DFT results

## Zr3NbC4 in Cmmm
DFT (r2SCAN) results
minimum Nb–C interatomic distance: 2.28 Å
minimum Zr–C interatomic distance: 2.32 Å

## Hg₃S₂I₂ in Imma
r2SCAN+rVV10 results
minimum Hg–S interatomic distance: 2.41 Å
minimum Hg–I interatomic distance: 3.03 Å

## Na₂BaPa₂O₇ in I4/mmm
DFT (r2SCAN) results
minimum Pa–O interatomic distance: 2.05 Å
minimum Na–O interatomic distance: 2.35 Å
minimum Ba–O interatomic distance: 2.95 Å

## Rb₂VO(P₂O₇) in P2₁2₁2₁
r2SCAN+U results
minimum P–O interatomic distance: 1.49 Å
minimum V–O interatomic distance: 1.60 Å
minimum Rb–O interatomic distance: 2.80 Å